{"compound": "HfO2", "space_group": "P42/nmc", "system": "La on Hf's site", "method": "DD-RSH-CAM", "remark": "less sure for a partly filled d or f shell; this method missed its lab check", "transition level above valence band (-1/-2) [eV]": 6.53, "transition level below conduction band (-1/-2) [eV]": 0.79}
{"compound": "anatase titanium(IV) oxide", "space_group": "I41/amd", "system": "F at an interstitial site", "method": "G₀W₀@r2SCAN + r2SCAN relaxation energies", "remark": "a lower state may be missing; a charge may not be stable; the carriers may be the host's own; the host's gap is unsure; the carriers probably lie mostly on the host's atoms; the guest may have taken a host atom's site; a doubtful quasiparticle; not converged with the cell's size; not checked against measurements", "transition level above valence band (+3/+2) [eV]": 0.06}
{"compound": "zinc-blende aluminum monophosphide", "space_group": "F-43m", "system": "Mg at an interstitial site", "method": "HSE06 + a hydrogenic model with r2SCAN's band mass", "remark": "a lower state may be missing; this method missed its lab check", "transition level above valence band (+2/+1) [eV]": 2.08, "transition level below conduction band (+2/+1) [eV]": 0.20, "transition level above valence band (+1/0) [eV]": 2.23, "transition level below conduction band (+1/0) [eV]": 0.05}
{"compound": "gallium mononitride", "system": "Ga monovacancy complexed with H at an interstitial site, net spin 1 μB at charge +1 and 2 μB at charge 0", "method": "HSE06", "remark": "the spin is unsure; may be a broken-symmetry spin state", "transition level above valence band (+1/0) [eV]": 0.67, "transition level below conduction band (+1/0) [eV]": 2.54}
{"compound": "wurtzite CdS", "space_group": "P63mc", "system": "Sb on S's site", "method": "r2SCAN+rVV10 with HSE06 band edges", "remark": "an unsure finite-size correction; may be too deep; this method missed its lab check", "transition level above valence band (+3/+1) [eV]": 0.40, "transition level below conduction band (+3/+1) [eV]": 1.83}
{"compound": "quartz (silicon(IV) oxide)", "space_group": "P3221", "system": "Ir at an interstitial site, in its lowest form at each charge", "method": "DD-r2SCAN", "remark": "not checked against measurements", "transition level above valence band (+1/0) [eV]": 6.25, "pressure coefficient of the transition level's height above the valence band (+1/0) [meV/GPa]": 40, "pressure coefficient of the transition level's depth below the conduction band (+1/0) [meV/GPa]": 89}
{"compound": "alpha-Ga2O3", "space_group": "R-3c", "system": "W on Ga's site", "method": "G₀W₀@r2SCAN + r2SCAN relaxation energies", "remark": "spin-orbit coupling matters here, and is left out; less sure for a partly filled d or f shell; the host's gap may be too narrow; not converged with the cell's size; not checked against measurements", "transition level above valence band (+3/+2) [eV]": 3.02}
{"compound": "Mg on Si's site in free-standing monolayer MoSi2N4", "method": "r2SCAN+rVV10 with spin–orbit coupling", "remark": "an unsure charge correction; such values missed their lab check", "transition level above valence band (-1/-2) [eV]": 1.17, "transition level below conduction band (-1/-2) [eV]": 0.73, "transition level relative to the vacuum level (-1/-2) [eV]": -4.31}
{"compound": "single W atom adsorbed on a suspended 2H-WSe2 monolayer", "method": "r2SCAN+rVV10 with spin–orbit coupling", "remark": "the same atoms are lower as another defect; such values missed their lab check", "transition level above valence band (+2/+1) [eV]": -0.78, "transition level below conduction band (+2/+1) [eV]": 2.19, "transition level relative to the vacuum level (+2/+1) [eV]": -5.87, "transition level above valence band (+1/0) [eV]": 0.11, "transition level below conduction band (+1/0) [eV]": 1.30, "transition level relative to the vacuum level (+1/0) [eV]": -4.98}
{"compound": "aluminum interstitial in amorphous HfO2", "system": "mean over cells' lowest sites", "method": "PBEsol on r2SCAN geometries", "remark": "not checked against measurements; a learned potential made the glass; charge or spin leaves the guest in some cells; a charge between them is left out, as it didn't stay on the guest", "transition level above valence band (+3/+1) [eV]": 3.02}
{"compound": "Bi on S's site in free-standing monolayer 1T-HfS2", "method": "rev-vdW-DF2", "remark": "such values missed their lab check", "transition level above valence band (+2/+1) [eV]": 0.26, "transition level below conduction band (+2/+1) [eV]": 0.96, "transition level relative to the vacuum level (+2/+1) [eV]": -6.26, "transition level above valence band (+1/0) [eV]": 0.77, "transition level below conduction band (+1/0) [eV]": 0.45, "transition level relative to the vacuum level (+1/0) [eV]": -5.74}
{"compound": "ordered Hf0.5Zr0.5O2", "space_group": "Pc", "system": "W on the Hf site, net spin 3 μB at charge -1 and 2 μB at charge -2", "method": "HISS", "remark": "one charge is never the lowest (negative U); this method missed its lab check", "transition level above valence band (-1/-2) [eV]": 5.93, "transition level below conduction band (-1/-2) [eV]": 0.56}